When the etch step (*O)3Si(OCH3) + HF(g) + NH3(g) → (*O)3SiF + CH3OH(g) + NH3(g) (HF replacing OCH3, with NH3 as the proton's relay) on α-cristobalite SiO2(101) with 4.9 OCH3 per nm² (1.63 nm² cell) is calculated with r²SCAN+rVV10 (remark: not checked against measurements), the pre-reaction coadsorption energy of the two molecules (negative values indicate binding) is -1.15 eV, the ΔE (separated reactants → separated products) is -0.28 eV, the ΔE_rxn from isolated reactants to adsorbed products (before desorption) is -1.11 eV and the ΔE_des for removal of both gas-phase products is 0.83 eV.